Simulation summary

[PET-OMAD-S (machine-learned potential)] ordered Mg0.5Hg1.5La [No. 123]: ΔHf = -0.57 eV atom⁻¹
[PET-MAD-S 1.6 (machine-learned potential)] ordered Ta3Mo0.5W1.5 [No. 38]: ΔHf = -0.09 eV atom⁻¹
[MACE-MPA-0 (machine-learned potential)] Al4As2PSb [No. 160]: ΔHf = -0.40 eV atom⁻¹
[MS0] francium rubidium silver phosphide (FrRb2Ag3P2) [No. 166]: ΔHf = -0.36 eV atom⁻¹
[SevenNet-0 (machine-learned potential)] barium zinc silver nitride (Ba2ZnAgN) [No. 123]: ΔHf = -0.33 eV atom⁻¹
[MACE-MPA-0 (machine-learned potential)] YC3O6H3 [R3m]: ΔHf = -1.61 eV atom⁻¹
[GAM] C2GeSnY6 [No. 225]: ΔHf = -0.23 eV atom⁻¹
[GAM] yttrium gallium hydride (YGaH6) [No. 166]: ΔHf = 0.22 eV atom⁻¹
[PET-MAD-S 1.6 (machine-learned potential)] SrZnPdGe2 [I-4m2]: ΔHf = -0.60 eV atom⁻¹
[rev-vdW-DF2] niobium tantalum vanadium carbide (NbTa2VC2) [No. 6] (remark: doubtful: it includes the strain energy of another functional's geometry): ΔHf = -0.54 eV atom⁻¹
[LDA] Co-Fe-Ru compound Co4FeRu3 [No. 229] (remark: doubtful): ΔHf = 0.35 eV atom⁻¹
[AM05] Cd5HgZn2Se8 [P3m1] (remark: doubtful: it includes the strain energy of another functional's geometry): ΔHf = -0.54 eV atom⁻¹
[GGA-PBEsol] Ac4N2Se3 [No. 12]: ΔHf = -1.75 eV atom⁻¹
[PET-MAD-S 1.6 (machine-learned potential)] Nb-Mo-Pd compound Nb2MoPd [No. 123]: ΔHf = -0.20 eV atom⁻¹
[r2SCAN+SOC] Al3BN2Sb2 [No. 156]: ΔHf = -0.35 eV atom⁻¹
[LDA] calcium oxide (CaO3) [No. 41]: ΔHf = -1.73 eV atom⁻¹